Crystal  Space group  Functional  E_f [eV per atom]
ordered Hg0.5Zn0.5Se0.75Te0.25  R3m, No. 160  r2SCAN+rVV10  -0.4
Al2B3N4P  Imm2, No. 44  LDA  -1.0
KSrTi2O6  P4/mmm  r2SCAN  -3.0
CaCl6Cs2Ge  Fm-3m, No. 225  HSE06  -1.9